1. amorphous SiO<sub>2</sub> surface carrying 4.1 × 10¹⁴ OH/cm², band of the bend of OH bonded to Si (the highest in wavenumber of 3 such; one mode per cell) at the reacting site after the step O-H* + SiH3(NiPr2) → O-SiH3* + HNiPr2, A<sub>cell</sub> = 1.5 nm²: rev-vdW-DF2 (remark: not checked against measurements; one small patch, and a learned potential made the glass; the product may have lower forms) infrared intensity I<sub>⊥</sub> (per cell, field perpendicular to the surface plane) 18 km/mol
2. bare Si(001)-2×1, band of the scissor of GeH2 bonded to two Ge (mixed with the scissor of GeH2 bonded to Ge; one mode per cell) at the reacting site after the step Ge2H6(g) → Ge2H5* + H* (at the two atoms of one dimer (bare Si and bare Ge)), A<sub>cell</sub> = 2.4 nm²: PBEsol (remark: not checked against measurements; the product may have lower forms; rough, from few k-points) sum of the two in-plane components of the infrared intensity per cell 110 km/mol
3. β-Si3N4(0001) with 6.0 NH2 and 6.0 NH per nm², band of the C-H stretch of CH bonded to two C and Ru (4 modes per cell) at the reacting site after the step N-H* + Ru(EtCp)(dmpd) → N-Ru(EtCp)* + Hdmpd (dmpd = 2,4-dimethylpentadienyl), 1.5 nm² cell: PBEsol (remark: not checked against measurements; the product may have lower forms; rough, from few k-points) sum of the two in-plane components of the infrared intensity per cell 25 km/mol